{"compound": "adsorbate-free Mo (110) facet", "system": "surface Mo atom (bonded to 10 Mo, and to 2 F of the adsorbate; 0.1 Å above the adsorbate-free surface's top heavy atom) beside reacted F2 (split into 2 × F (on Mo)), at a coverage of 0.89/nm²", "method": "r²SCAN+rVV10", "remark": "other products may be lower", "shortest bond length Mo-Mo [Å]": 2.63, "longest bond length Mo-Mo [Å]": 3.22, "shortest bond length Mo-F (to the adsorbate) [Å]": 2.12, "longest bond length Mo-F (to the adsorbate) [Å]": 2.30}